{"formula": "LaAgO", "sg": "P4/nmm", "xc": "r2SCAN", "lattice parameter a [Å]": 4.041, "c [Å]": 7.852, "D_calc [g/cc]": 6.805, "average nearest-neighbor distance [Å]": 2.587}
{"formula": "ordered Zr0.75Ti0.25O2", "sg": "P-43m", "case": "(001) in-plane biaxial strain of -0.8%", "xc": "r2SCAN", "calculated band gap E_g [eV]": 3.9}
{"formula": "La1 Mg1 Sn2", "sg": "P4/mmm", "xc": "MACE-MPA-0 (machine-learned potential)", "single-crystal elastic constant C44 [GPa]": 28.37, "ν_VRH": 0.266, "longitudinal sound velocity v_l (polycrystalline) [km s⁻¹]": 3.638, "shear sound speed (polycrystalline) [km s⁻¹]": 2.055, "Θ_D (elastic) [K]": 227.3}
{"formula": "As2 Mn1", "sg": "Pnnm", "xc": "r2SCAN", "remark": "doubtful: it includes the strain energy of another functional's geometry", "formation enthalpy [eV atom⁻¹]": -0.1}
{"formula": "Zr3Ru", "sg": "Immm", "xc": "PET-OMat-S (machine-learned potential)", "minimum optical phonon frequency ω_min at the Γ point (imaginary modes negative) [cm⁻¹]": 111.9}
{"formula": "Hf1 P2 Ru2", "sg": "I4/mmm", "xc": "TM", "formation enthalpy [eV atom⁻¹]": -0.8}
{"formula": "Li3 Sb1 Se2 Te2", "sg": "Cmm2", "xc": "HSE06", "D_calc [g/cc]": 3.237, "average nearest-neighbor distance [Å]": 2.588, "lattice parameter a [Å]": 8.880, "lattice parameter b [Å]": 9.730, "c [Å]": 6.599, "mean bond length between the Sb site and its 4 nearest neighbours [Å]": 2.583}
{"formula": "ordered Cd0.6Mg0.4S0.2Te0.8", "sg": "R3m", "xc": "HSE06", "V/N [Å^3/atom]": 32}
{"formula": "Ti4TaCu3", "sg": "P4/mmm", "xc": "HSE06", "calculated band gap E_g [eV]": 0.0}
{"formula": "half-Heusler YPdSb", "xc": "r2SCAN", "remark": "without LO-TO splitting", "highest-frequency Γ mode without LO–TO splitting [cm⁻¹]": 175}
{"formula": "PtPdSe4", "sg": "C2/m", "xc": "mTASK", "DOS near E_F (about ±0.2 eV) [states/eV per atom]": 0.260}
{"formula": "Cr3Si-type Ta3Pt", "xc": "PBEsol", "minimum optical phonon frequency ω_min at the Γ point (imaginary modes negative) [cm⁻¹]": 65.39}
{"formula": "stannite-type Cu2CdSnSe4", "xc": "CHGNet 0.3.0 (machine-learned potential)", "minimum optical phonon frequency ω_min at the Γ point (imaginary modes negative) [cm⁻¹]": 23.78}
{"formula": "ordered Mg0.5Zn0.5O", "sg": "P-6m2", "case": "at p = 4 GPa", "xc": "PBEsol+D3(BJ)", "V/N [Å^3/atom]": 11}
{"formula": "Cr1 Cu2 In1 O4", "sg": "C2/m", "xc": "HSE06", "remark": "not the ground state", "maximum atom-resolved spin moment [Bohr magnetons]": 2.904}
{"formula": "C3 N1 Ru2 Ti2", "sg": "Cmmm", "xc": "r2SCAN", "V/N [Å^3/atom]": 10}